Task: estimate the rev-vdW-DF2 result for a single nitrogen adatom on the clean (001) face of tetragonal W$_2$N isostructural with β-Mo$_2$N (remark: not checked against measurements; the surface is metastable, as it has a lower form; one such structure, met by chance).
Answer: adsorption energy from the free atom, once it has entered or rearranged the surface -6.164 eV

Q: What does PBEsol give for a single Ru adatom at a B step of stepped Ru(0001) (triangular microfacet, every third step-edge site being Ge) (remark: the same calculation in r2SCAN+rVV10 missed its lab check on metal adatoms; functionals disagree on its spin; the added element's arrangement is assumed; one such structure, met by chance)?
A: The adsorption energy from the free atom, once it has entered or rearranged the surface is -7.432 eV.

Task: estimate the r2SCAN+rVV10 result for a lone Ir atom adsorbed on Cu(110) with both in-plane lattice constants expanded by 3% (remark: this method missed its lab check on metal adatoms; one such structure, met by chance).
Answer: adsorption energy from the free atom, once it has entered or rearranged the surface -6.273 eV

Q: What does r2SCAN+rVV10 give for a single W adatom at a densely packed step edge of Ag(100) (remark: this method missed its lab check on metal adatoms; one such structure, met by chance)?
A: The adsorption energy from the free atom, once it has entered or rearranged the surface is -3.697 eV.